We ran TASK on V_O defect in the interface region of a-Y₂O₃ on a-SiO₂ (5.6 Å from interface 1 in a-SiO₂, coordinated by 2 Si) (remark: one site in one model; includes a wider rearrangement of the stack; an unsure charge correction; the same calculation in HSE06 missed its lab check) and found that its thermodynamic charge-state transition energy (+2/0) measured from the valence band top of amorphous Y₂O₃ is 1.36 eV.